Task: estimate the r2SCAN ΔSCF on r2SCAN+rVV10 geometries result for a surface Ga atom (bonded to 4 O, and to O of the adsorbate; 2.3 Å below the adsorbate-free surface's top heavy atom) beside intact adsorbed iPrOH on amorphous InGaZnO4 surface with OH at an areal density of 6.9 nm⁻² (0.86 nm⁻² coverage) (remark: its lab check passed, but had no case like this; one small patch, and a learned potential made the glass; the surface is metastable, as it has a lower form).
Answer: core-level Ga 2p3/2 binding-energy shift (relative to the substrate's own line) 0.53 eV, initial-state part of the Ga 2p3/2 shift (relative to the substrate's own line) 0.29 eV and final-state (screening) part of the Ga 2p3/2 shift (relative to the substrate's own line) 0.24 eV